With r2SCAN, we obtain for SrInN [P4/nmm] an electronic density of states near the Fermi level (within about 0.2 eV) of 0.164 states/eV per atom. Calculations on a (100) film of TlInSe (about 11 Å thick (on the ordered crystal's own axes), with Ag for the outermost Tl) with HSE06 yield an electron affinity (EA) of 3.55 eV. With HSE06, we obtain for the neutral B interstitial in Sc3InHf2N6 [Pm] (24-atom supercell, elemental reference states) (remark: doubtful: it includes the strain energy of another functional's geometry) a defect formation energy of 4.61 eV. Calculations on La4RuCu3 [Pmm2] with vdW-DF3-opt1 yield an electronic density of states near the Fermi level (within about 0.4 eV) of 0.860 states/eV per atom. Calculations on a neutral vacant Cu site in haydeeite (MgH6Cu3O6Cl2) (supercell size: 36 atoms) with HISS (remark: doubtful) yield a computed largest E_g near the Fermi energy of 2.923 eV. Calculations on the (11-20) surface of HgGe2S2 [R-3m] (3.6 Å film) with PBEsol (remark: doubtful: the gap is so narrow that the bands may be crossed or inverted) yield a computed energy gap of 0.07 eV. With PBEsol, we obtain for YScTa2Ir4P4 [Pm] an electron band mass of 0.23 m_e. Calculations on V2Te3 [R-3] with PBEsol (remark: not the ground state) yield an E_f of -0.29 eV/atom. With PBEsol, we obtain for the (100) surface of Sr2Ag2Ga [C2/c] (20.0 Å thick film) a surface energy of 0.62 J m⁻². Calculations on the (010) surface of Y3CoTe [P21/m] (3.9 Å thick film) with HISS+SOC yield an electronic density of states near the Fermi level (within about 0.2 eV) of 0.611 states/eV per atom. Calculations on the (10-11) surface of W7Co6 [R-3m] (4.1 Å thick film) with PBEsol yield a computed energy gap of 0.00 eV. With r2SCAN, we obtain for the (11-20) surface of NiAuIn2 [P-3m1] (4.2 Å thick film) a WF of 4.27 eV. Calculations on Zr4IrPt3Ga2Al2 [Imm2] with r2SCAN yield an avg. distance from Ir to its 11 NNs of 2.841 Å. Calculations on SrCo2Ga2 [I4/mmm] with SevenNet-0 (machine-learned potential) yield an E_f of -0.23 eV/atom. With PBEsol, we obtain for a neutral B vacancy in YPdBC [P4/nmm] (32-atom cell, from the pure elements) a defect formation energy of 2.69 eV. Calculations on an Os dopant on a Fe site in LiNbFeSn [F-43m] (site fraction 1/8) with HSE06 yield a computed largest E_g near the Fermi energy of 1.137 eV and a computed occupied-unoccupied gap of 1.137 eV. Calculations on Hf4InC2Sb [P-6m2] with LDA yield an electronic density of states near the Fermi level (within about 0.2 eV) of 0.341 states/eV per atom. With r2SCAN, we obtain for a Cl dopant on a Se site (site 1 of 3) in a sheet of In6TeS2Se3 (doped with 11.1% chlorine) a thickness between the outermost atoms of 5.637 Å, a ⟨d⟩ from the doped site to its 3 NNs of 2.719 Å and a change in the in-plane area per atom of 0.905 %. With PBEsol, we obtain for the (10-10) surface of Sr2Mg6Zn3 [P-62m] (7.4 Å film) an electronic density of states near the Fermi level (within about 0.2 eV) of 0.817 states/eV per atom. With PET-MAD-S 1.6 (machine-learned potential), we obtain for CaLa4Ag5 [P4/mmm] a G_VRH of 10.35 GPa, an E_VRH of 28.93 GPa, a single-crystal elastic constant C11 of 52.00 GPa, a single-crystal elastic constant C12 of 44.39 GPa, a single-crystal elastic constant C13 of 43.00 GPa and a single-crystal elastic constant C33 of 60.45 GPa. Calculations on MoCo8 [I4/mmm] with PBEsol yield a lattice constant a of 7.433 Å, a lattice constant c of 3.497 Å, a mass per unit volume of 9.751 g/cm3, a nearest-neighbor distance averaged over all atoms of 2.426 Å and a minimum distance between any two atoms of 2.415 Å. When bulk GaP (phase not stated) is measured, the smallest direct gap is 2.88 eV (77 K). With HSE06, we obtain for the (001) surface of GaP [P42/mnm] (5.8 Å film) a computed E_g (direct) of 1.592 eV. Calculations on a (0001)-oriented slab of EuHg3 (thickness ~8 Å, Y replacing the outermost Eu atoms) with r2SCAN yield a WF of 4.13 eV. Calculations on LaPt4In [F-43m] with HSE06 yield a computed energy gap of 0.00 eV. Calculations on ZnCoTe2O6 [P21/c] with r2SCAN yield a K_0 of 94 GPa. With r²SCAN+SOC, we obtain for a B dopant on a C site in Ti3TaC [C2/m] (site fraction 1/6) an electronic density of states near the Fermi level (within about 0.4 eV) of 0.894 states/eV per atom. With r²SCAN+rVV10, we obtain for Nb3Mn8Si [P3m1] (remark: doubtful) an electronic density of states near the Fermi level (within about 0.4 eV) of 0.926 states/eV per atom, a spin polarization near the Fermi level of -7.47 % and a max. atomic spin moment m_s of 2.635 Bohr magnetons. Calculations on a neutral Ag vacancy (site 2 of 2) in Pd5Ag4Zn [P4/mmm] (40-atom cell, from the pure elements) with PBEsol yield a defect formation energy of 1.62 eV. Calculations on the (110) surface of La2H5 [I41/amd] (7.8 Å film) with r2SCAN yield a WF of 1.66 eV. Calculations on the (010) surface of Ca3Al2Ge4 [C2/m] (6.1 Å thick film) with PET-OMat-S (machine-learned potential) yield a surface energy of 0.81 J m⁻². Calculations on the (10-10) surface of LaRhSn [P-62m] (19.3 Å thick film) with r²SCAN+SOC yield an electronic density of states near the Fermi level (within about 0.2 eV) of 0.669 states/eV per atom. Calculations on a Pt dopant on a Pd site in MgPdNiO4 [Imma] (site fraction 1/4) with BEEF-vdW yield an electronic density of states near the Fermi level (within about 0.4 eV) of 0.284 states/eV per atom, a spin polarization near the Fermi level of 33.26 %, a total spin magnetic moment of the cell of 7.601 Bohr magnetons and a max. atomic spin moment m_s of 1.490 Bohr magnetons.